triclinic Gd4 Hf3 O12 (#2); DFT (r2SCAN); bulk modulus: 171 GPa
triclinic ordered CuIn0.5Al0.5SeS (#1); DFT (r2SCAN); bulk modulus: 73 GPa
tetragonal Gd1 O4 Pd2 (#88); DFT (r2SCAN); bulk modulus: 171 GPa
Hf2RhIr (Cmcm); DFT (r2SCAN); bulk modulus: 200 GPa